## ilmenite-type sodium niobium oxide (R-3), neutral v_Nb, supercell size: 40 atoms, reference: pure elements
PBE results
remark: doubtful: it includes the strain energy of another functional's geometry
E_f: 16.67 eV

## ordered Ge1.5Si1.5N4 (Imm2), neutral N_i, supercell size: 28 atoms, reference: pure elements
BLYP+D3 results
remark: doubtful: it includes the strain energy of another functional's geometry
E_f: 5.83 eV

## Rh2CdSn (Fm-3m), neutral Sn vacancy, 32-atom cell, from the pure elements
PBEsol results
E_f: 2.44 eV

## α-tungsten disilicide, neutral N_i, biaxially strained by -1.2% in the (001) plane, supercell of 27 atoms, tungsten-rich
PBEsol results
E_f: 2.86 eV

## ordered Mg0.8Zn0.2O (R-3m), neutral v_Zn, supercell size: 40 atoms, reference: pure elements
PET-OMat-S (machine-learned potential) results
E_f: 4.74 eV

## MnP-type palladium monosilicide, neutral Pd_i, 32-atom supercell, Si-rich conditions
PBEsol results
E_f: 2.46 eV

## ordered Ge0.5Si0.5O2 (I-4), neutral v_Si, supercell size: 30 atoms, reference: pure elements
PBE results
E_f: 11.88 eV

## AlBNSb (R3m), neutral B vacancy, 28-atom cell, from the pure elements
SevenNet-l3i5 (machine-learned potential) results
E_f: -0.46 eV

## Hf2W2C3 (R-3m), neutral C vacancy (next to 3 Hf and 3 W), 28-atom cell, from the pure elements
r2SCAN results
remark: doubtful: it includes the strain energy of another functional's geometry
E_f: 1.47 eV

## GaAlAsSb (R3m), neutral Al_Ga, supercell size: 28 atoms, reference: pure elements
PBEsol results
E_f: -0.16 eV

## InScO3 (R32), neutral v_O (site 1 of 2), supercell size: 40 atoms, reference: pure elements
PBE results
E_f: 3.86 eV

## ZrTiS4 (P-3m1), neutral Zr vacancy, 24-atom cell, from the pure elements
PBE+rVV10L results
remark: doubtful: it includes the strain energy of another functional's geometry
E_f: 8.61 eV

## InGa2P3 (P3m1), neutral H_i, supercell size: 24 atoms, reference: pure elements
r2SCAN results
E_f: 2.14 eV

## ordered Al0.75In0.25N (Pm-3m), neutral v_Al, supercell size: 32 atoms, reference: pure elements
PBE results
E_f: 4.95 eV

## ferroelectric LiNbO3 (R3c), neutral Li interstitial, 40-atom cell, from the pure elements
r2SCAN results
E_f: -0.57 eV

## Re2MoO9 (Cmmm), neutral Mo_Re, supercell size: 24 atoms, reference: pure elements
BLYP results
remark: doubtful: it includes the strain energy of another functional's geometry
E_f: -1.15 eV